| Crystal | Symmetry | Theory | Remark | ω_max(Γ) [cm-1] |
|---|---|---|---|---|
| LaCu3Sb2 | P-3m1 | PET-OMat-S (machine-learned potential) | without LO-TO splitting | 174 |